DFT results

Calculations on a neutral N vacancy (site 2 of 2) in Hf5TiC2N4 (P-3m1) (36-atom cell) with HSE06 yield an electronic DOS in a window of about ±0.4 eV centered on the Fermi energy of 0.221 states/eV per atom.

Calculations on ZrNbCN (P4mm) with LDA yield an electronic DOS in a window of about ±0.4 eV centered on the Fermi energy of 0.354 states/eV per atom.

Calculations on an indium-on-copper substitution in tetragonal Pt2CuAl (P4/mmm, no. 123) (doped with 25% indium) with LDA yield an electronic DOS in a window of about ±0.4 eV centered on the Fermi energy of 0.235 states/eV per atom.

With rMS-RPBEl, we obtain for Rb2RuCl4Br2 (I4/mmm) an atomic volume of 35.6 Å3/atom.

With PBEsol, we obtain for trigonal Zn3Si2GeC3S3 (P31m, no. 157) a static dielectric constant ε_0 of 11.2.

With LDA, we obtain for the (11-20) surface of Mg3Ni2In2 (R-3m) (11.2 Å film) an electronic DOS in a window of about ±0.2 eV centered on the Fermi energy of 0.454 states/eV per atom.

With r2SCAN+D3(BJ)-ATM, we obtain for an arsenic-on-tellurium substitution (next to 2 Ba and 2 La) in orthorhombic BaLa2Te4 (Cmcm, no. 63) (substituted fraction x = 1/16) (remark: doubtful: it includes the strain energy of another functional's geometry) a ΔE_sub of 2.06 eV.

With HSEsol, we obtain for tetragonal VPdAu (110) (I4mm, no. 107) (slab thickness = 3.9 Å) (remark: doubtful) a largest local spin magnetic moment μ_spin of 2.335 Bohr magnetons.

Calculations on trigonal HfZrMoS6 (P312, no. 149) with r2SCAN+D3(BJ) yield a density of 5.029 g/cm³, an average nearest-neighbor distance of 2.466 Å, a lattice parameter a of 6.053 Å, a unit-cell edge length c of 5.807 Å, an average nearest-neighbor distance around Zr (CN = 6) of 2.548 Å and an average nearest-neighbor distance around Mo (CN = 6) of 2.447 Å.

Calculations on a sheet of monoclinic ordered MoSe1.8Te0.2 (Cm, no. 8) (thickness of 2 layers) with LDA (remark: doubtful) yield an IP of 5.51 eV.

Calculations on monoclinic Fe2Ir3RhPt3 (Cm, no. 8) with HSE06 (remark: not the ground state) yield a net magnetization of 1.04 μB/atom.

Calculations on a neutral germanium-on-indium antisite defect in hexagonal Zr4InGeN2 (P-6m2, no. 187) (periodic cell with 32 atoms) with r²SCAN yield an electronic DOS in a window of about ±0.4 eV centered on the Fermi energy of 0.434 states/eV per atom.

Calculations on monoclinic Sb6Se6Te2S (Cm, no. 8) with MACE-MPA-0+D3(BJ) (machine-learned potential) yield a bulk modulus K of 30 GPa.

With r²SCAN, we obtain for monoclinic InSnI3 (001) (C2/m, no. 12) (slab thickness = 11.6 Å) a γ_surf of 0.06 J m⁻².

With PBEsol, we obtain for tetragonal Ca3Pd2Au (110) (P4/mmm, no. 123) (slab thickness = 9.9 Å) a γ_surf of 0.74 J m⁻².

Calculations on monoclinic Ba2Ga2Al2Se7S (Cm, no. 8) with PBEsol yield a transverse acoustic velocity v_T in polycrystalline form of 1.933 km s⁻¹ and a Debye temperature Θ_D from the average sound velocity of 211.8 K.

With SevenNet-0 (machine-learned potential), we obtain for a neutral vacant silicon site in rhombohedral Y8Si3Te3Se (R-3m, no. 166) (30-atom supercell, referenced to the pure elements) an E_f of 2.48 eV.

With HSE06+D3(BJ), we obtain for a neutral vacant chlorine site in trigonal Li2TeCl6 (P-31m, no. 162) (periodic cell with 27 atoms) a calculated HOMO-LUMO gap of 1.627 eV, a net spin magnetic moment per cell of 1 Bohr magnetons and a largest local spin magnetic moment μ_spin of 0.510 Bohr magnetons.

Calculations on Bi substituting for Nb in NbSe4 (C2/c) (1 in 6) with TPSS yield an electronic DOS in a window of about ±0.4 eV centered on the Fermi energy of 0.260 states/eV per atom.

Calculations on orthorhombic HfTi2Co2Li3 (Ama2, no. 40) with PBEsol yield an atomic volume of 14.9 Å3/atom.

Calculations on a niobium-on-zirconium substitution (12-fold site) in trigonal Zr6SiSb2 (P31m, no. 157) (substituted fraction x = 1/18) with PBEsol yield a ΔE_sub of 0.70 eV.

With HSE06, we obtain for a molybdenum-on-tungsten substitution (site 4 of 4) in trigonal ordered WS0.5Se1.5 (P3m1, no. 156) (substituted fraction x = 1/12) (remark: doubtful: it includes the strain energy of another functional's geometry) a ΔE_sub of -0.40 eV.

Calculations on a neutral copper-on-indium antisite defect in trigonal La3Rh2CuIn3 (P31m, no. 157) (27-atom supercell, referenced to the pure elements) with r2SCAN+rVV10 (remark: doubtful: it includes the strain energy of another functional's geometry) yield an E_f of 1.39 eV.

Calculations on a nitrogen-on-oxygen substitution (next to 4 Mg and 2 Ni) in orthorhombic MgNiO2 (Pmmm, no. 47) (substituted fraction x = 1/24) with PBEsol yield a calculated max. energy gap near E_F of 0.489 eV and a calculated HOMO-LUMO gap of 0.000 eV.